Task: estimate the HSE06 ΔSCF on r²SCAN+rVV10 geometries result for a surface Cu atom (bonded to O, and to N of the adsorbate; 0.4 Å below the adsorbate-free surface's top heavy atom) beside reacted SiH2(NEt2)2 (split into C8H21N2Si (on Cu and O) and H (on Cu)) on bare (111) face of Cu₂O (θ = 0.81 nm⁻²) (remark: its lab check passed, but had no case like this; another termination may be more stable; the surface is metastable, as it has a lower form; includes a rearrangement of the slab; other products may be lower; less sure for a transition metal in a compound).
Answer: core-level Cu 2p3/2 binding-energy shift (relative to the substrate's own line) 0.70 eV